DFT results

InScB2S6 in R-3
functional: HSE06
calculated E_gap: 2.20 eV

V3Sb2Se3 in P-62m, No. 189, +1.2% uniaxial strain along [0001]
functional: PET-OMat-S (machine-learned potential)
energy difference ΔE with respect to the unstrained lattice: 0.582 meV/atom
uniaxial stress (+ tensile, − compressive): 0.896 GPa